We ran hybrid DFT (HSE06) on WRu3CoSi5 in P4mm (-2.4% biaxial strain in the (001) plane) and found that its theoretical bandgap is 0.00 eV.
We ran DFT-PBEsol on MoAu₅ in #10 (under biaxial strain of +0.8% in the (001) plane) and found that its cell parameter a is 4.303 Å, its b-axis length is 4.070 Å, its lattice parameter c is 6.179 Å, its calculated density is 17.68 g/cm³, its mean nearest-neighbor separation is 2.784 Å and its d_min(Mo–first shell) is 2.783 Å.